Calculated properties

crystal & case & method & remark & result \\
\hline
lithium and indium co-doped ZnO, hexagonal BN-like polymorph with planarity enforced, 4.17% and 4.17% of cation sites respectively & fully relaxed, single Zn$_{44}$Li$_{2}$In$_{2}$O$_{48}$ SQS & r²SCAN+rVV10 & not checked against measurements & relative energy (wurtzite phase = 0) 88.1 meV per formula unit \\
arsenic–tungsten neutral-atom pair in isolation & lowest-energy electronic state found & scalar-relativistic r²SCAN & - & HOMO energy at 0.8 Å -4.21 eV; HOMO energy at 0.9 Å -4.32 eV; HOMO energy at 1 Å -4.45 eV; HOMO energy at 1.1 Å -4.05 eV; HOMO energy at 1.2 Å -4.39 eV; HOMO energy at 1.3 Å -4.26 eV \\
gaseous Mo(CO)4(PH3) & name: tetracarbonyl(phosphine)molybdenum & ωB97M-V//ωB97X-D3(BJ) & - & contribution of molybdenum 4d atomic orbitals to the molecular orbital that loses an electron on vertical ionization 70 %; contribution of oxygen 2p atomic orbitals to the molecular orbital that loses an electron on vertical ionization 16 %; contribution of carbon 2p atomic orbitals to the molecular orbital that loses an electron on vertical ionization 9 %; √⟨r²⟩ of the orbital emptied upon vertical ionization 1.8 angstrom \\
hydroxylated m-HfO$_{2}$($\bar{1}$11) surface (OH coverage: 2.3 nm⁻² terminal, 2.3 nm⁻² bridging) & band of the bend of CH bonded to two C (the 7th highest in wavenumber of 9 such; one mode per cell) at the reacting site after the step OH* + aniline → NHPh* + H2O, 1.3 nm² surface cell & GGA-PBEsol & such values missed their lab check in r2SCAN+rVV10; the product may have lower forms & ν̃_harm 880 1/cm \\
Ru substituting for Al at the coincidence interface of RuAl(110) with Ti-terminated TiN(111) & energetically preferred site, antisite coverage of one per 1.64 nm², surface unit cells matched 13:21, relative rotation 11.3°, 1.7% and -1.2% strain on TiN & r²SCAN & an idealized interface, with no sites tried inside the TiN & r$_{min}$(Ru-Ti), measured from the antisite atom 2.42 angstrom; d$_{min}$(Ru-Ru) from the antisite atom 2.55 angstrom; r$_{min}$(Ru-Al), measured from the antisite atom 2.88 angstrom; Bader charge of the antisite Ru atom -0.47 e; Hirshfeld spin moment of the Ru antisite atom 0.49 Bohr magnetons; V$_{Voronoi}$ of the Ru antisite atom 14.3 Å³ \\
ZnF$_{2}$(ads) → ZnF(ads) + F(ads) on the Ir(111) surface & - & rev-vdW-DF2 & this method puts whole depositions too far uphill & reaction energy with each species adsorbed separately 0.05 eV \\
reaction Ni(Me-amd)2(g) + Si2H6(g) → NiSi2(s) + HMe-amd(g) + CH3NCCH2(g) + CH2NH(g) + 3 H2(g) & HMe-amd: N,N'-dimethylacetamidine, Me-amd: N,N'-dimethylacetamidinate & optB88-vdW//rev-vdW-DF2 & this method missed its lab check, putting depositions too far uphill & ΔE$_{rxn}$ (electronic) 0.40 eV; free energy of reaction, ΔG$_{r}$, at 200 °C and a partial pressure of 1 bar for each gas -2.32 eV; free energy of reaction, ΔG$_{r}$, at 300 °C and a partial pressure of 1 bar for each gas -2.83 eV; free energy of reaction, ΔG$_{r}$, at 400 °C and a partial pressure of 1 bar for each gas -3.34 eV \\
CuCl(110) & reaction Cu* + Cl* + NH3(g) → Cu vacancy + Cu(NH2)(g) + HCl(g) at a top Cu atom (originally bonded to 3 Cl), 1.60 nm² supercell & rev-vdW-DF2//r²SCAN+rVV10 & r2SCAN+rVV10 missed its lab check on which materials etch; the whole slab distorted, so it may not be the real surface & overall reaction energy, normalized per atom removed 3.89 eV \\
oxygen–silicon neutral-atom pair in isolation & positive sign corresponds to δ+ on Si, lowest electronic state obtained & scalar-relativistic r²SCAN & - & dipole moment μ at an interatomic distance of 0.35 Å -3.57 D; dipole moment μ at an interatomic distance of 0.4 Å -3.80 D; dipole moment μ at an interatomic distance of 0.45 Å -3.86 D; dipole moment μ at an interatomic distance of 0.5 Å -3.84 D; dipole moment μ at an interatomic distance of 0.6 Å -3.76 D; dipole moment μ at an interatomic distance of 0.7 Å -3.43 D \\
gas-phase reaction Al(CH2CHCH2)(N(CH3)2)2 → Al(N(CH3)2) + CH3N(CH3)CH2CHCH2 & - & RPBE//PBE0-D3(BJ) & the same calculation in ωB97M-V missed its lab check on main-group barriers; the saddle lies below the separated products & activation enthalpy at 298 K (one step) 168.3 kJ mol⁻¹ \\
gaseous SbH2(iPr)⁻ & doublet, anion of: dihydrido(isopropyl)antimony & ωB97X-D3(BJ) & the ion is at best metastable & maximum Hirshfeld spin population on a single terminal H atom bonded to the central Sb 0.14; Hirshfeld spin population on the isopropyl ligand 0.30 \\
[PtCl(H2O)3]+ + Cl- = [PtCl2(H2O)2] + H2O (aqueous) & - & r²SCAN-D4/SMD//B3LYP-D4 with 12 explicit outer waters & the same calculation in ωB97M-V/SMD missed its lab check; the method's mean absolute error on like measurements is 1.9 log units & log₁₀ K$_{bind}$ (25 °C) 3.5 \\
O vacancy in amorphous In–Ga–Zn–O with a cation ratio In:Ga:Zn of 2:1:2 & realization no. 5 of the 161-atom cell, electron chemical potential at the CBM, atomic reference ½O$_{2}$ & r²SCAN & a learned potential made the glass; not checked against measurements & formation energy of the energetically most favourable site, charge 0 2.59 eV \\
α-quartz SiO2(0001) with 9.7 geminal silanols per nm² & recoil ejection of Si(OH)2 from the surface, T = 0 K, supercell area 1.44 nm², one trajectory following a 17.04 eV outward normal recoil of the whole Si(OH)$_{2}$ species, with its Si atom 1.00 Å deeper than the topmost atom and 2 Si–O bonds to the surface & r²SCAN molecular dynamics & may be off, as the trajectory didn't conserve energy well & surface-normal KE of Si(OH)$_{2}$ at 183.05 fs 0.27 eV; surface-normal KE of Si(OH)$_{2}$ at 254.7 fs 0.30 eV; surface-normal KE of Si(OH)$_{2}$ at 310.47 fs 0.11 eV \\
reaction Ru(dmpd)2* + H* → Ru(dmpd)* + Hdmpd* on Ru(0001) & Hdmpd: 2,4-dimethyl-1,3-pentadiene, dmpd: 2,4-dimethylpentadienyl & harmonic transition-state theory on r²SCAN+rVV10//rev-vdW-DF2 & the same calculation in rev-vdW-DF2 missed its lab check on barriers; the saddle is only one stage's, and another may be higher; DFT didn't follow the whole path & log10(k$_{f}$/s⁻¹) at 200 °C, per site at unit coverages 4.2; log10(k$_{f}$/s⁻¹) at 300 °C, per site at unit coverages 5.8; log10(k$_{f}$/s⁻¹) at 400 °C, per site at unit coverages 6.9; base-10 logarithm of the per-site reverse rate constant in s⁻¹ at 300 °C and unit coverages -21.7 \\
H_i defect in amorphous In-Ga oxide, cation ratio In:Ga = 3:1 & realization no. 5 of the 180-atom cell, electron chemical potential at the CBM, atomic reference ½H$_{2}$ & r²SCAN & a learned potential made the glass; not checked against measurements; the trap may ionise in a larger cell & formation energy E$_{f}$ at the most favorable site for OH with two neighboring trapped electrons at charge -1 0.43 eV \\